DFT results

At the r²SCAN level, Zr3TiN4 [Pm-3m] shows a CIELAB lightness L* of 95, an a* of -10, a b* of 31 and a CIELAB chroma C* of 33. At the r²SCAN level, Sr2Al2Ge3 [C2/m] shows a CIELAB lightness L* of 71, an a* of -1, a b* of -3 and a CIELAB chroma C* of 3. At the r²SCAN level, Zr2Ti3Ni2 [C2/m] shows a CIELAB lightness L* of 77, an a* of 3, a b* of -1 and a CIELAB chroma C* of 3. According to r²SCAN, LaCuZn3 [P63/mmc] has a CIELAB lightness L* of 82, an a* of 2, a b* of 1 and a CIELAB chroma C* of 2. According to r²SCAN, Ba3In2Si3 [Cmcm] has a CIELAB lightness L* of 76, an a* of 0.00, a b* of -3 and a CIELAB chroma C* of 3. At the r²SCAN level, Pd8Cu2Ga [C2/m] shows a CIELAB lightness L* of 83, an a* of 1, a b* of 4 and a CIELAB chroma C* of 4. According to r²SCAN, Mg6ScS8 [Fm-3m] has a CIELAB lightness L* of 39, an a* of -2, a b* of -9 and a CIELAB chroma C* of 9. According to r²SCAN, LuNi4Sn [F-43m] has a CIELAB lightness L* of 77, an a* of -2, a b* of -1 and a CIELAB chroma C* of 2.